DFT-r2SCAN gives Ba2SrGe2 in R3 (remark: the magnetic order is undecided) a maximum local moment m_max of 0.02 μB, a μ_0M of 0.02 T and a magnitude of the spin polarisation of the Fermi-level density of states of 6 %.

DFT-r2SCAN gives La3Co2TlSn6 intermetallic in Cmmm (remark: the magnetic order is undecided) a maximum local moment m_max of 0.81 μB, a μ_0M of 0.07 T, a magnitude of the spin polarisation of the Fermi-level density of states of 20 % and an E(lowest non-FM order) − E(FM) of 1 meV per magnetic atom.

r2SCAN+rVV10 predicts that Bi2Zn2Mn3In4Te8 in Pmm2 (remark: the magnetic order is undecided) has a maximum local moment m_max of 4.36 μB, a μ_0M of 0.00 T and an E(lowest non-FM order) − E(FM) of -71 meV per magnetic atom.

DFT-r2SCAN predicts that Fe4Pd intermetallic in I4/mmm (remark: the magnetic order is undecided) has a maximum local moment m_max of 3.15 μB, a μ_0M of 0.00 T, a magnitude of the spin polarisation of the Fermi-level density of states of 0.00 % and an E(lowest non-FM order) − E(FM) of -2 meV per magnetic atom.

DFT-r2SCAN predicts that MgTa2Mn intermetallic in P4/mmm has a maximum local moment m_max of 3.51 μB, a μ_0M of 0.62 T, a magnitude of the spin polarisation of the Fermi-level density of states of 46 % and an E(lowest non-FM order) − E(FM) of 4 meV per magnetic atom.

DFT-r2SCAN predicts that Ni6Pt5 in P1 has a maximum local moment m_max of 0.99 μB, a μ_0M of 0.57 T, a magnitude of the spin polarisation of the Fermi-level density of states of 57 % and an E(lowest non-FM order) − E(FM) of 50 meV per magnetic atom.

DFT-PBEsol predicts that barium osmium oxide (BaOsO3) in Pm-3m has a maximum local moment m_max of 0.33 μB, a μ_0M of 0.14 T, a magnitude of the spin polarisation of the Fermi-level density of states of 9 % and an E(lowest non-FM order) − E(FM) of 6 meV per magnetic atom.

DFT-r2SCAN predicts that ThFe2GeC in Cmcm has a maximum local moment m_max of 2.37 μB, a μ_0M of 0.00 T, a magnitude of the spin polarisation of the Fermi-level density of states of 0.00 % and an E(lowest non-FM order) − E(FM) of -178 meV per magnetic atom.

DFT-r2SCAN predicts that Nb2W6Mn in P-3m1 has a maximum local moment m_max of 2.70 μB, a μ_0M of 0.00 T, a magnitude of the spin polarisation of the Fermi-level density of states of 0.00 % and an E(lowest non-FM order) − E(FM) of -8 meV per magnetic atom.

r2SCAN+U gives copper nickel tungsten oxide (Cu2NiWO5) in P-1 a maximum local moment m_max of 1.61 μB, a μ_0M of 0.00 T and an E(lowest non-FM order) − E(FM) of -9 meV per magnetic atom.

DFT-r2SCAN gives Mo2Fe2GeSi in Pmc21 a maximum local moment m_max of 2.60 μB, a μ_0M of 0.00 T, a magnitude of the spin polarisation of the Fermi-level density of states of 0.00 % and an E(lowest non-FM order) − E(FM) of -34 meV per magnetic atom.

DFT-r2SCAN gives CaCoCrVSe6 in P1 (remark: the magnetic order is undecided) a maximum local moment m_max of 2.88 μB, a μ_0M of 0.22 T, a magnitude of the spin polarisation of the Fermi-level density of states of 59 % and an E(lowest non-FM order) − E(FM) of 0.0 meV per magnetic atom.

DFT-r2SCAN gives calcium thulium manganese carbide (CaTmMn2C2) in P-4m2 (remark: 4f moments left out) a maximum local moment m_max of 2.92 μB, a μ_0M of 0.00 T, a magnitude of the spin polarisation of the Fermi-level density of states of 0.00 % and an E(lowest non-FM order) − E(FM) of -180 meV per magnetic atom.

r2SCAN+U+rVV10 gives CuMoO3 in R-3m a maximum local moment m_max of 0.40 μB, a μ_0M of 0.00 T and an E(lowest non-FM order) − E(FM) of -7 meV per magnetic atom.

DFT-r2SCAN gives copper zinc oxide (Cu3Zn2O5) in P2/m a maximum local moment m_max of 0.61 μB, a μ_0M of 0.00 T and an E(lowest non-FM order) − E(FM) of -56 meV per magnetic atom.

DFT-r2SCAN gives Ti6AsSe8 in R-3 a maximum local moment m_max of 0.51 μB, a μ_0M of 0.00 T, a magnitude of the spin polarisation of the Fermi-level density of states of 0.00 % and an E(lowest non-FM order) − E(FM) of -17 meV per magnetic atom.

DFT-r2SCAN predicts that Ni2Au intermetallic in P6/mmm (remark: the magnetic order is undecided) has a maximum local moment m_max of 0.75 μB, a μ_0M of 0.00 T, a magnitude of the spin polarisation of the Fermi-level density of states of 0.00 % and an E(lowest non-FM order) − E(FM) of -1 meV per magnetic atom.

r2SCAN+rVV10 gives Al3CO2 in P3 a maximum local moment m_max of 0.06 μB and a magnitude of the spin polarisation of the Fermi-level density of states of 29 %.

DFT-r2SCAN gives manganese cobalt nickel silicide (MnCoNiSi) in F-43m a maximum local moment m_max of 3.55 μB, a μ_0M of 1.50 T, a magnitude of the spin polarisation of the Fermi-level density of states of 7 % and an E(lowest non-FM order) − E(FM) of 102.8 meV per magnetic atom.

r2SCAN+rVV10 predicts that Ni2Sb2Se5 in P2/m has a maximum local moment m_max of 1.17 μB, a μ_0M of 0.01 T and a magnitude of the spin polarisation of the Fermi-level density of states of 27 %.

DFT-r2SCAN gives Zr2FeNi in Pmma (remark: the magnetic order is undecided) a maximum local moment m_max of 2.44 μB, a μ_0M of 0.26 T, a magnitude of the spin polarisation of the Fermi-level density of states of 13 % and an E(lowest non-FM order) − E(FM) of 0.0 meV per magnetic atom.

r2SCAN+rVV10 predicts that manganese iron tin selenide (MnFeSnSe3) in C2/m has a maximum local moment m_max of 3.99 μB, a μ_0M of 0.00 T, a magnitude of the spin polarisation of the Fermi-level density of states of 0.00 % and an E(lowest non-FM order) − E(FM) of -219 meV per magnetic atom.

r2SCAN+rVV10 gives GeWTe3 in C2/m a maximum local moment m_max of 1.00 μB, a μ_0M of 0.00 T and an E(lowest non-FM order) − E(FM) of -42 meV per magnetic atom.

DFT-HSE06 gives neptunium zirconium oxide (NpZrO4) in I41/amd a maximum local moment m_max of 2.66 μB, a μ_0M of 0.00 T and an E(lowest non-FM order) − E(FM) of -9 meV per magnetic atom.

r2SCAN+U predicts that strontium iron oxide (SrFe2O5) in Pmc21 has a maximum local moment m_max of 3.38 μB, a μ_0M of 0.00 T, a magnitude of the spin polarisation of the Fermi-level density of states of 0.00 % and an E(lowest non-FM order) − E(FM) of -15 meV per magnetic atom.

DFT-r2SCAN gives strontium niobium arsenide (Sr3Nb2As4) in P21/c a maximum local moment m_max of 0.43 μB, a μ_0M of 0.00 T and an E(lowest non-FM order) − E(FM) of -21 meV per magnetic atom.

DFT-r2SCAN gives Sr6Ge in P21/m a maximum local moment m_max of 0.10 μB, a μ_0M of 0.00 T and a magnitude of the spin polarisation of the Fermi-level density of states of 25 %.

DFT-r2SCAN predicts that manganese thallium arsenide (Mn2Tl3As2) in I4/mmm has a maximum local moment m_max of 3.90 μB, a μ_0M of 0.00 T, a magnitude of the spin polarisation of the Fermi-level density of states of 0.00 % and an E(lowest non-FM order) − E(FM) of -380 meV per magnetic atom.

DFT-r2SCAN predicts that barium iron palladium germanide (Ba2Fe3PdGe4) in P42/mcm has a maximum local moment m_max of 2.77 μB, a μ_0M of 0.00 T, a magnitude of the spin polarisation of the Fermi-level density of states of 0.00 % and an E(lowest non-FM order) − E(FM) of -89 meV per magnetic atom.

r2SCAN+rVV10 predicts that TiGeMoS4 in P-1 has a maximum local moment m_max of 0.30 μB, a μ_0M of 0.00 T and an E(lowest non-FM order) − E(FM) of -10 meV per magnetic atom.

DFT-HSE06 predicts that cesium cobalt iron oxide (Cs3CoFe3O8) in P1 has a maximum local moment m_max of 3.70 μB, a μ_0M of 0.00 T and an E(lowest non-FM order) − E(FM) of -496 meV per magnetic atom.

DFT-r2SCAN predicts that palladium aluminum oxide (PdAl2O4) in Imma has a maximum local moment m_max of 1.24 μB, a μ_0M of 0.00 T and an E(lowest non-FM order) − E(FM) of -40 meV per magnetic atom.